Calculated properties

## theta-Al2O3, aluminum-site vacancy next to nitrogen replacing oxygen, charge +1, spin 1/2, on the Al site with 4 O at a mean 1.77 Å and the O site with 3 Al at a mean 1.83 Å, about C1 symmetry, nucleus: Al with 6 O at 1.83 to 2.00 Å, 2.7 Å from the atom with the most spin
DD-PBE0 on HSE06 geometries results
quadrupole coupling eQVzz/h of ²⁷Al: 3.93 MHz
net spin on the atom (in its Voronoi cell): 0.014 electrons

## wurtzite AlN (P6_3mc, no. 186), magnesium replacing aluminum next to lithium replacing aluminum, charge -1, spin 1, about Cs symmetry, nucleus: Al with 4 N at 1.85 to 1.91 Å, 1.85 Å from the atom with the most spin, mean of 2 alike
PBEsol on HSE06 geometries results
quadrupole coupling eQVzz/h of ²⁷Al: 4.46 MHz
net spin on the atom (in its Voronoi cell): 0.002 electrons